{"formula": "GaN(10-10) surface with one NH2 on every surface Ga atom and one H on every surface N atom", "case": "etch step *Ga + *NH2 + HF(g) → *Ga-F + NH3(g) (HF turning NH2 into NH3; once the site has reacted with 1 HF), A_cell = 0.99 nm²", "xc": "r2SCAN+rVV10", "remark": "the saddle covers only a later part of the step; the saddle may be that of another motion; so low a frequency is only rough", "lower bound on the imaginary frequency of the transition state [cm^-1]": 63}